{"compound": "β-Si3N4(0001) with 6.0 NH2 and 6.0 NH per nm²", "system": "reaction N-H* + MgCp2 → N-Mg(C5H5)* + CpH (first ligand exchange), 1.50 nm² cell", "method": "r2SCAN+rVV10", "Bader charge of the reacting N atom at the transition state [e]": -1.84, "Bader charge of the reacting H atom at the transition state [e]": 0.27, "Bader charge of the reacting Mg atom at the transition state [e]": 1.72}
{"compound": "clean Co(0001)", "system": "reaction [C6H5N]H* + Ru(EtCp)2 → [C6H5N]Ru(EtCp)* + EtCpH (Ru(EtCp)2 = bis(ethylcyclopentadienyl)ruthenium) at a full inhibitor layer of aniline (bound by aniline → C6H6N* + ½ H2; 2.0 per nm²), less one molecule per cell,, lateral cell area: 1.47 nm²", "method": "r2SCAN+rVV10", "Bader charge of the reacting N atom at the transition state [e]": -1.17, "Bader charge of the reacting H atom at the transition state [e]": 0.30, "Bader charge of the reacting Ru atom at the transition state [e]": 0.75, "Bader charge of the reacting C atom at the transition state [e]": -0.17}
{"compound": "otherwise unpassivated GaN(10-10) surface", "system": "reaction In(CH3)3(g) + NH2* → NH(In(CH3)2)* + CH4(g) (exchange with a surface group; the two bonds swap partners) at a surface Ga atom, H* on an N next to the site, 1.32 nm² cell", "method": "r2SCAN+rVV10", "remark": "other bonds change too", "Bader charge of the reacting N atom at the transition state [e]": -1.39, "Bader charge of the reacting H atom at the transition state [e]": 0.39, "Bader charge of the reacting In atom at the transition state [e]": 1.42, "Bader charge of the reacting C atom at the transition state [e]": -0.41}
{"compound": "amorphous TiO₂ film surface with an areal OH density of 4.1/nm²", "system": "reaction [C6H5N]H* + Ru(EtCp)2 → [C6H5N]Ru(EtCp)* + EtCpH (Ru(EtCp)2 = bis(ethylcyclopentadienyl)ruthenium) at a full inhibitor layer of aniline (bound by aniline + OH* → C6H6N* + H2O; 2.7 per nm²), less one molecule per cell,, lateral cell area: 1.46 nm²", "method": "r2SCAN+rVV10", "remark": "an unconfirmed saddle; one patch of a glass that a learned potential made", "Bader charge of the reacting N atom at the transition state [e]": -1.23, "Bader charge of the reacting H atom at the transition state [e]": 0.31, "Bader charge of the reacting Ru atom at the transition state [e]": 0.78, "Bader charge of the reacting C atom at the transition state [e]": -0.16}
{"compound": "bare Mo(110)", "system": "reaction Mo(MeCp)(CO)2(NO) → O* + C8H7MoNO2* (Mo(MeCp)(CO)2(NO) = dicarbonyl(methylcyclopentadienyl)(nitrosyl)molybdenum) at a full inhibitor layer of acetylacetone (enol) (bound by Hacac → C5H7O2* + ½ H2; 3.3 per nm²), 1.54 nm² cell", "method": "r2SCAN+rVV10", "remark": "the inhibitors move aside, over an unknown barrier", "Bader charge of the reacting N atom at the transition state [e]": -0.85, "Bader charge of the reacting O atom at the transition state [e]": -0.87}
{"compound": "otherwise clean In0.25Ga0.75N(10-10)", "system": "reaction Mg(C5H5)2(g) + NH2* → NH(MgC5H5)* + C5H6(g) (exchange with a surface group; the two bonds swap partners) at a surface Ga atom, a neighbouring N bears H, 1.39 nm² cell", "method": "r2SCAN+rVV10", "remark": "crowded by its periodic images; one random arrangement of the alloy; the saddle covers only a later part of the step", "Bader charge of the reacting N atom at the transition state [e]": -1.57, "Bader charge of the reacting H atom at the transition state [e]": 0.21, "Bader charge of the reacting Mg atom at the transition state [e]": 1.70}
{"compound": "amorphous SiO₂ film surface with an areal OH density of 4.1/nm²", "system": "reaction [C7H17NO2Si]H* + MoO2Cl2 → [C7H17NO2Si]MoO2Cl* + HCl at a full inhibitor layer of (3-aminopropyl)triethoxysilane (bound by APTES + H* → SiC7H18NO2* + C2H6O; 1.4 per nm²), lateral cell area: 1.45 nm²", "method": "r2SCAN+rVV10", "remark": "one patch of a glass that a learned potential made; the slab has a lower form", "Bader charge of the reacting N atom at the transition state [e]": -1.18, "Bader charge of the reacting H atom at the transition state [e]": 0.45, "Bader charge of the reacting Mo atom at the transition state [e]": 2.53, "Bader charge of the reacting Cl atom at the transition state [e]": -0.64}
{"compound": "otherwise H-covered Al0.25Ga0.75N(0001)", "system": "reaction Mg(C5H5)2(g) + NH2* → NH(MgC5H5)* + C5H6(g) (exchange with a surface group; the two bonds swap partners) at a surface Ga atom, H on three top atoms in four, a neighbouring Ga bears H, 1.04 nm² cell", "method": "r2SCAN+rVV10", "remark": "one random arrangement of the alloy; the saddle covers only a later part of the step; the surface rearranged as it relaxed", "Bader charge of the reacting N atom at the transition state [e]": -1.57, "Bader charge of the reacting H atom at the transition state [e]": 0.27, "Bader charge of the reacting Mg atom at the transition state [e]": 1.71}